DFT results

We ran r2SCAN+rVV10 on C6H2N2S2 (space group #2) and found that its electrons per atom (filled shells, S 3p) is 3.7 and its band centre from the valence band top (filled shells, S 3p) is -4.29 eV.
We ran r2SCAN on Y4MgFe (space group #12) and found that its electrons per atom (filled shells, Y 4d) is 2.2, its band centre from the Fermi level (filled shells, Y 4d) is -1.19 eV, its electrons per atom (filled shells, Fe 3d) is 6.8 and its band centre from the Fermi level (filled shells, Fe 3d) is -2.42 eV.
When Cs2Ag2HfTe4 (space group #21) is calculated with r2SCAN+rVV10, the electrons per atom (filled shells, Cs 5p) is 6.0, the band centre from the valence band top (filled shells, Cs 5p) is -8.68 eV, the electrons per atom (filled shells, Ag 4d) is 9.9, the band centre from the valence band top (filled shells, Ag 4d) is -3.91 eV, the electrons per atom (filled shells, Hf 5d) is 3.0 and the electrons per atom (filled shells, Te 5s) is 1.8.
We ran r2SCAN+rVV10 on C11H12O5S (space group P-1) and found that its electrons per atom (filled shells, C 2p) is 2.8, its band centre from the valence band top (filled shells, C 2p) is -4.48 eV, its electrons per atom (filled shells, H 1s) is 0.6, its band centre from the valence band top (filled shells, H 1s) is -5.12 eV, its electrons per atom (filled shells, O 2p) is 4.7 and its band centre from the valence band top (filled shells, O 2p) is -3.22 eV.
When BaMn2Ru4O11 (space group #15) is calculated with r2SCAN+U, the electrons per atom (filled shells, O 2p) is 4.9 and the band centre from the Fermi level (filled shells, O 2p) is -4.93 eV.
We ran r2SCAN on Ba3Ag2Ga9 (space group #71) and found that its electrons per atom (filled shells, Ga 4p) is 2.3 and its band centre from the Fermi level (filled shells, Ga 4p) is -2.67 eV.
When β-GaS is calculated with r2SCAN+rVV10, the electrons per atom (filled shells, Ga 4s) is 1.0, the band centre from the valence band top (filled shells, Ga 4s) is -6.98 eV, the electrons per atom (filled shells, Ga 4p) is 1.8, the electrons per atom (filled shells, S 3p) is 4.5 and the band centre from the valence band top (filled shells, S 3p) is -3.46 eV.
We ran r2SCAN on TiCrMnAl (space group #216) and found that its electrons per atom (filled shells, Al 3p) is 2.7 and its band centre from the Fermi level (filled shells, Al 3p) is -2.77 eV.